Computed values

Q: What does r2SCAN give for trigonal intermetallic CaLaZn$_3$In (P3m1)?
A: The energy of formation is -0.42 eV per atom.